Task: estimate the optB86b-vdW result for MnBr2 in C2/m.
Answer: maximum local spin moment 4.379 μB
When MnBr2 (trigonal, P-3m1) is measured, the ordered moment is 5 μB (for Mn, 1.35 K).